Simulation summary

We ran r²SCAN on Ba1 Ga1 Nd1 O4 [P212121, #19] (at 300 K) and found that its wavenumber below which modes carry 50% of the heat in a polycrystal with 100 nm grains is 54 cm-1 and its wavenumber below which modes carry 90% of the heat in a polycrystal with 100 nm grains is 187 cm-1.

We ran r²SCAN on K3SmGa3B12S12I [P6322] (at 300 K) and found that its wavenumber below which modes carry 50% of the heat in a polycrystal with 100 nm grains is 57 cm-1 and its wavenumber below which modes carry 90% of the heat in a polycrystal with 100 nm grains is 192 cm-1.

We ran r²SCAN on marcasite FeTe2 [Pnnm, #58] (at 300 K) and found that its wavenumber below which modes carry 50% of the heat in a polycrystal with 100 nm grains is 88 cm-1 and its wavenumber below which modes carry 90% of the heat in a polycrystal with 100 nm grains is 156 cm-1.

When Bi1 Ge1 O6 Sb1 [P-31c, #163] (at 600 K) is calculated with r²SCAN, the wavenumber below which modes carry 50% of the heat in a polycrystal with 100 nm grains is 91 cm-1 and the wavenumber below which modes carry 90% of the heat in a polycrystal with 100 nm grains is 441 cm-1.